Y_Al–V_Al in aluminum nitride (net charge -2, electron spin 1/2, roughly Cs local symmetry) was studied in r2SCAN on HSE06 geometries, where its total spin population on the Al atoms equals 0.00 electrons, its total spin population on the N atoms equals 1.00 electrons and its total spin population on the Y atoms equals 0.00 electrons.
Ge on Al's site next to Zn on Al's site in α-Al2O3 (R-3c) (charge -1, spin 1/2, about C3 symmetry) was studied in r2SCAN on HSE06 geometries (remark: this charge is never the stable one), where its total spin population on the Al atoms equals 0.02 electrons, its total spin population on the Ge atoms equals 0.41 electrons, its total spin population on the O atoms equals 0.57 electrons and its total spin population on the Zn atoms equals 0.00 electrons.
Al_Hf–W_Hf in ordered Hf₀.₅Zr₀.₅O₂ (Pc) (polar orthorhombic, Hf–Zr ordered on alternate (001) planes, defect charge -1, spin 1, roughly C1-symmetric) was studied in PBEsol on HSE06 geometries, where its total spin population on the Al atoms equals 0.00 electrons, its total spin population on the Hf atoms equals 0.05 electrons, its total spin population on the O atoms equals 0.47 electrons, its total spin population on the W atoms equals 1.37 electrons and its total spin population on the Zr atoms equals 0.11 electrons.
Within PBEsol on HSE06 geometries, Al_Y–Hf_Y in cubic yttria (S = 1/2 center of charge 0 and roughly C1 symmetry, on one Y site coordinated by 6 O at 2.28 Å on average and another by 6 O at 2.28 Å on average) is found to have a total spin population on the Al atoms of 0.01 electrons, a total spin population on the Hf atoms of 0.00 electrons, a total spin population on the O atoms of 0.39 electrons and a total spin population on the Y atoms of 0.60 electrons.
Al_Si–Se_Si in silicon (charge state 0, total spin 1/2, approximate point group C3v) was studied in PBEsol on HSE06 geometries (remark: probably depends on the cell's size), where its total spin population on the Al atoms equals 0.02 electrons, its total spin population on the Se atoms equals 0.04 electrons and its total spin population on the Si atoms equals 0.94 electrons.
Al on Zr's site next to Ge on Zr's site in monoclinic ZrO2 (P21/c) (charge 0, spin 1/2, about C1 symmetry) was studied in PBEsol on HSE06 geometries (remark: a lower, rearranged state exists), where its total spin population on the Al atoms equals -0.01 electrons, its total spin population on the Ge atoms equals 0.00 electrons, its total spin population on the O atoms equals 1.02 electrons and its total spin population on the Zr atoms equals -0.01 electrons.
Within DD-PBE0 on HSE06 geometries, Al_Ga–Be_Ga in β-gallium(III) oxide (charge +1, spin 1, on the Ga site with 4 O at a mean 1.84 Å and the Ga site with 6 O at a mean 2.00 Å, about C1 symmetry) is found to have a total spin population on the Al atoms of 0.00 electrons, a total spin population on the Be atoms of -0.01 electrons, a total spin population on the Ga atoms of -0.04 electrons and a total spin population on the O atoms of 2.05 electrons.
Al_Si–Be_Si in 4H-silicon carbide (4H polytype, charge -1, spin 1, on the hexagonal site of Si and the hexagonal site of Si, about C1 symmetry) was studied in HSE (remark: the ground state is unsure), where its total spin population on the Al atoms equals 0.03 electrons, its total spin population on the Be atoms equals 0.12 electrons, its total spin population on the C atoms equals 1.79 electrons and its total spin population on the Si atoms equals 0.06 electrons.